Calculated properties

- α-cristobalite SiO2(101) with 4.9 single silanols per nm², then modified (added HCl: 0.6 per nm²), recoil ejection of Cl from the surface, kick along the outward normal to the Cl atom, which has 1 Cl-Si bond to the surface and lies 1.59 Å below the highest atom, 1.63 nm² cell at 0 K, one trajectory after a recoil of 6.793 eV: r2SCAN molecular dynamics rise of the Cl (at 101.79 fs) 3.51 Å